Computed values

When Rb2KTeH [P4/mmm] is calculated with r2SCAN+D3(BJ)-ATM, the volume is 32.9 Å³/atom.